When the reaction F(g) → F(surface) on initially clean Pd(111) after adsorption of 30.5 F atoms per nm² (0.79 nm² cell) is calculated with rev-vdW-DF2//r2SCAN+rVV10 (remark: r2SCAN+rVV10 missed its lab check; a rebuilt layer, which a real surface needn't reach; its electronic state is in doubt; r2SCAN+rVV10's magnetism here may be an artefact), the coverage-averaged reaction energy, 0 → this coverage is -3.01 eV.

When GaN (wurtzite), Sr content 8.33% and Zr content 8.33% of cation sites (stress-free, one quasi-random Ga40Sr4Zr4N48 cell) is calculated with hybrid DFT (HSE06) (remark: not checked against measurements), the cell length a is 3.288 angstrom and the c is 5.263 angstrom.